Computed values

polar orthorhombic (Pca21) HfO2 with Y on 6.25% of the cation sites and compensating vacancies on 1.56% of the O sites, stress-free, single Hf30Y2O63 special quasirandom structure, lowest-barrier path found without constraints for polarization reversal in 32 formula units by r2SCAN+rVV10 -> average volume per cation in the transition-state structure 33.21 Å³, calculated E_g (at the transition state) 3.79 eV
AlCl3 adsorbed on an α-cristobalite SiO2(101) slab carrying 4.9 NH2 per nm², undissociated, 0.61 molecules/nm² by rev-vdW-DF2//r2SCAN+rVV10 (remark: not checked against measurements; the surface is metastable, as it has a lower form) -> ΔE_ads relative to ½ Al2Cl6(g) -1.52 eV
Rh (Fm-3m), substitutional Sb (Sb_Rh) by PBEsol + defect scattering theory -> residual resistivity increase per at.% of defects, dilute limit 3.53 μΩ cm per at.%
N solute at the Ru(0001)∥bcc-Ta(110) CSL interface, Γ = 1/0.76 atoms/nm², 6:5 interface supercell, twisted by 19.5°, Ta lattice strained 0.2% and -1.8% by r2SCAN meta-GGA (remark: this method missed its lab check; an idealized interface, with no sites tried inside the Ta; the conductor would break within itself first) -> Rice-Wang embrittlement energy per solute atom, signed negative for embrittlers and positive for cohesion enhancers, solute ending up on the Ta fracture surface -1.27 eV, change in work of separation per area for cleavage that leaves the solute on tantalum -0.27 J/m²
Br-transfer step from adsorbed WOBr3 to the W(110) surface, WOBr3* → WOBr2* + Br* by harmonic transition-state theory on RPBE//rev-vdW-DF2 (remark: a bond is so stretched that an adsorbate may be little more than its pieces; the barrier may be too low, as DFT didn't follow the whole path; the path may not begin at the reactant's pose; DFT didn't follow the whole path) -> log10 k_fwd (s⁻¹) at 200 °C 10.0, log10 k_fwd (s⁻¹) at 300 °C 10.4, log10 k_fwd (s⁻¹) at 400 °C 10.7
gas-phase dissociative ionization e⁻ + Hguan → guan + H⁺ + 2 e⁻, parent molecule: N,N'-diisopropyl-N'',N''-dimethylguanidine, guan: the neutral radical of the N,N'-diisopropyl-2-dimethylamidoguanidinato ligand by PBE0-D3(BJ)//ωB97X-D3(BJ) -> reaction threshold energy from thermochemistry at 0 K 17.62 eV
amorphous TiO2 substrate (OH density 4.1/nm²) after the Ru(tmm)(CO)3 precursor chemisorbs on O-H* without ligand loss to give O-Ru(CO)3(tmm·H)*, reaction Ru(CO)3(tmm·H)* + H2 → RuH(CO)3* + tmm·H2, A = 1.46 nm², P = 10 Pa by transition-state theory on r2SCAN+rVV10 (remark: not checked against measurements; one patch of a glass that a learned potential made; with estimated vibrations) -> log10 of the site-normalized net reaction rate in s⁻¹ at 150 °C, with competing channels neglected -11.6, log10 of the site-normalized net reaction rate in s⁻¹ at 250 °C, with competing channels neglected -8.8, log10 of the site-normalized net reaction rate in s⁻¹ at 350 °C, with competing channels neglected -6.9, log10 of the site-normalized net reaction rate in s⁻¹ at 450 °C, with competing channels neglected -5.5
cubic diamond (C), interstitial Ag (Ag_i), at the energy minimum of the migration path by DFT (PBEsol) (remark: a rival form or path lies close; the same calculation in r2SCAN missed its lab check) -> defect relaxation volume for q = 0 23.0 Å³
amorphous In-Ga-Zn oxide (In:Ga:Zn = 5:1:6), In atom (bonded to 5 O; to 6 O without the defect; 3.26 Å from the defect) at interstitial H (charge -1; as a hydroxyl; nearest metals Zn at 2.3 Å, Zn at 2.4 Å, Zn at 2.8 Å, Zn at 2.8 Å and In at 2.8 Å) by LAK on r2SCAN geometries (remark: such values missed their lab check, which had only other elements; a learned potential made the glass; it may ionize in a larger cell; metals trap two of the electrons, and in HSE06 such forms are almost never as stable as charge +1; includes a lasting rearrangement of the glass) -> QCC C_Q for In-115 286 MHz
gaseous InH2(tBu)⁺, doublet, cation of: (tert-butyl)dihydridoindium by ωB97X-D3(BJ) -> distance between the central In atom and a coordinating H atom 1.676 angstrom, distance between the central In atom and a coordinating C atom 2.456 angstrom, ∠C–In–H 101 °, H–In–H valence angle 157 °
amorphous In-Ga-Zn-O (In:Ga:Zn = 2:1:2), Zn atom (bonded to 4 O; 3.78 Å from the defect) at an O vacancy holding two H (charge +2; as one H on metal and a hydroxyl; the missing O was bonded to 1 In, 1 Ga and 2 Zn; nearest metals Zn at 1.8 Å, Zn at 2.0 Å, Ga at 2.2 Å, In at 2.9 Å and Zn at 3.3 Å) by r2SCAN meta-GGA (remark: not checked against measurements; a learned potential made the glass; without the cell's charged background, about 0.2 eV higher per unit of positive charge; with the core hole its sign may differ) -> initial-state contribution to the Zn 1s binding energy shift from the average over Zn atoms in the defect-free film 0.14 eV, initial-state chemical shift of the Zn 1s XPS binding energy from the same atom's defect-free value 0.05 eV
gaseous Ge(vinyl)2, name: divinylgermanium by PBE0-D3(BJ)//ωB97X-D3(BJ) (remark: not checked against measurements) -> IP_vert 8.20 eV, adiabatic ionization energy 7.71 eV, E(neutral) − E(anion) with both at the neutral equilibrium geometry 0.90 eV, adiabatic EA 1.06 eV, vertical photodetachment energy of the anion 1.06 eV